DFT results

* Rh3Sn in P63/mmc, (10-10) surface, 14.5 Å film: r2SCAN E_vac − EF 4.7 eV
* trigonal Ag7 Pd2 in P-31m, (10-10) surface plane, 4.3 Å film: HSE06 (remark: doubtful) E_vac − EF 4.3 eV
* ZrIr4Sn6, (001) film, about 10 Å thick (on the ordered crystal's own axes), with Ge for the outermost Sn: PBEsol E_vac − EF 4.8 eV
* tetragonal Ca1 Ni4 Sn6 in I-42m, (001) surface plane, 9.4 Å film: GAM E_vac − EF 4.3 eV
* tetragonal Ag1 Ga2 La1 Rh1 in P4/nmm, (100) surface plane, 8.6 Å film: r2SCAN+D3(BJ)-ATM+SOC E_vac − EF 3.8 eV
* orthorhombic In2 Mg5 Sr1 in Immm, (010) surface plane, 8.7 Å film: r2SCAN+D3(BJ) E_vac − EF 3.4 eV
* tetragonal S1 Sb4 Sc5 in I4/mmm, (110) surface plane, 11.4 Å film: r2SCAN+D3(BJ)-ATM+SOC E_vac − EF 4.0 eV
* hexagonal Ca2 Rh1 Zn3 in P6_3/mmc, (10-10) surface plane, 4.6 Å film: PBEsol E_vac − EF 2.6 eV
* tetragonal Mg4 Ni1 Rh1 in I422, (100) surface plane, 6.2 Å film: HSE06 E_vac − EF 3.4 eV
* MgNi2H3 in Cmce, (110) surface, 9.9 Å film: r2SCAN E_vac − EF 4.0 eV
* NiAg2Zn5 in I4/mmm, (100) surface, 8.0 Å film: HSE06 E_vac − EF 4.1 eV
* orthorhombic In4 La1 Pd2 Y1 in Amm2, (010) surface plane, 9.1 Å film: HSE06 E_vac − EF 3.9 eV
* orthorhombic Hf1 Ni2 Si1 in Pmma, (001) surface plane, 6.0 Å film: vdW-DF-cx E_vac − EF 3.7 eV
* tetragonal Fe1 O6 Sb2 in P4_2/mnm, (100) surface plane, 9.4 Å film: PBEsol E_vac − EF 5.9 eV
* CaYZn4 in Immm, (100) surface, 6.6 Å film: r2SCAN+SOC E_vac − EF 3.3 eV
* cubic O1 Zn2 Zr3 in P4_132, (001) surface plane, 7.2 Å film: HSE06 E_vac − EF 3.4 eV
* cubic Al1 In1 Sc1 Y1 in F-43m, (110) surface plane, 12.5 Å film: v2-sregTM E_vac − EF 3.7 eV
* hexagonal C40 TiSi2, (0001) surface plane, 10.9 Å film: HSE06 E_vac − EF 3.7 eV [expt.: TiSi2 (Fddd): work function 3.95 eV]
* tetragonal Rh2 Sn1 Ti1 in I4/mmm, (100) surface plane, 4.1 Å film: r2SCAN E_vac − EF 4.4 eV
* cubic Al1 Ru1 Ta1 V1 in F-43m, (110) surface plane, 4.4 Å film: r2SCAN E_vac − EF 4.4 eV
* tetragonal F1 La1 P1 Rh1 in P4/nmm, (100) surface plane, 7.8 Å film: rMS-RPBEl E_vac − EF 3.3 eV
* La3GeS2 in Immm, (001) surface, 12.5 Å film: rMS-RPBEl E_vac − EF 1.9 eV
* hexagonal As1 Ni2 Se2 in P6_3/mmc, 2D sheet, 2 layers: SCAN+rVV10 E_vac − EF 5.3 eV
* triclinic I2 Pd1 Se1 in P-1, (010) surface plane, 12.7 Å film: PBEsol E_vac − EF 5.5 eV